formula  symmetry  system  functional  full width at half maximum of the emission band at room temperature for electron capture at charge 0 [eV]
monoclinic GeSiS₃  P2₁/c, No. 14  P at the Si position (P_Si)  r2SCAN+rVV10 with HSE06 band edges  0.58